Simulation summary

An O atom (bonded to 1 In, 1 Ga and 1 Zn at 1.86 to 2.08 Å) in low-density non-crystalline InGaZnO4 (mass density 4.75 g/cm³) (sample 8, generated by quenching, no defect introduced) was studied in r²SCAN with semicore states (remark: such values missed their lab check; a learned potential made the glass), where its C_Q(¹⁷O) equals 6.10 MHz.